| Crystal | Symmetry | System | Theory | Remark | Average strain perpendicular to the loading direction [%] |
|---|---|---|---|---|---|
| Sn2GaAlBa2H2 | P3m1 | +1.5% strain applied along the [0001] axis | r2SCAN meta-GGA | - | -0.221 |
| Al3FeRu4 | P4/mmm | -1.5% strain applied along the [001] axis | DFT (PBEsol) | - | 0.491 |
| PtCr | P4/mmm | -3% strain applied along the [001] axis | DFT (PBEsol) | - | 0.952 |
| GaFeU | P-62m | +0.8% strain applied along the [0001] axis | DFT (PBEsol) | - | -0.332 |
| Ga2Al2N3As | P3m1 | -1.2% strain applied along the [0001] axis | r2SCAN meta-GGA | - | 0.332 |
| HgGeBi2 | I-42d | -0.8% uniaxial strain along [110] | r2SCAN meta-GGA | - | 0.280 |
| La5As4Bi | I4/mmm | -3% uniaxial strain along [110] | r2SCAN meta-GGA | - | 0.406 |
| NaGeBiTe3 | P3m1 | +2% strain applied along the [0001] axis | HSE06 hybrid DFT | - | -0.433 |
| W5Nb4 | I4/mmm | +3.6% strain applied along the [110] axis | r2SCAN meta-GGA | - | -1.154 |
| B4P3As | I-42m | -1% strain applied along the [001] axis | DFT (PBEsol) | - | 0.202 |
| Ba2CdN2 | I4/mmm | +0.5% uniaxial strain along [110] | r2SCAN meta-GGA | - | -0.098 |
| 3R graphite (carbon) | - | +1.2% strain applied along the [1-100] axis | rev-vdW-DF2 | - | -0.061 |
| Hf4MgN5 | I4/m | +0.75% strain applied along the [001] axis | r2SCAN meta-GGA | - | -0.124 |
| Ruddlesden-Popper Zr3Ba4S10 | I4/mmm | -3% strain applied along the [110] axis | HSE06 hybrid DFT | - | 0.913 |
| Ba2Mg4GaSn3 | P-4m2 | +1% uniaxial strain along [001] | r2SCAN meta-GGA | - | -0.310 |
| ZrMo2O8 | P-3m1 | +2% uniaxial strain along [11-20] | rev-vdW-DF2 | doubtful: the cells may differ in a second way, such as a distortion that only some of them made, so their differences needn't come from the stated change | -4.654 |